Simulation summary

| Crystal | Case | Method | Remark | log10 of an upper bound on the rate constant in s⁻¹ at 300 °C, in 100 Pa of N$_2$ |
|---|---|---|---|---|
| the gas-phase reaction Al(N(CH3)2)2(iPr-amd) → Al(CH3CH(CH3)NC(CH3)NCHCH3)(N(CH3)2)2 + CH3 | iPr-amd: N,N'-diisopropylacetamidinate | a collision-limit estimate on PBE0-D3(BJ) with Lindemann falloff | not checked against measurements | -8.5 |
| gas-phase reaction SiBr2I2 → SiBrI2 + Br | - | a collision-limit estimate on r2SCAN-D4//PBE0-D3(BJ) with Lindemann falloff | not checked against measurements | -14.5 |